Calculated properties

With r2SCAN, we obtain for Mn substituting for Si at the Σ5 (310)[001] symmetric tilt grain boundary in fluorite NiSi2 (substituting for Si 2.1 Å from the boundary plane, one solute atom per 0.92 nm²) (remark: not checked against measurements) an E$_{seg}$ relative to a substitutional site in bulk NiSi$_2$ (negative if bound) of 0.45 eV.